With DFT (PBEsol), we obtain for La4Cu8Ge2SbP5 in Fmm2 a V/N of 17 Å³/atom.

With r2SCAN meta-GGA, we obtain for LuAlH4F2 in I4/mmm (remark: doubtful) a directionally averaged hole effective mass (harmonic mean) of 0.699 mₑ.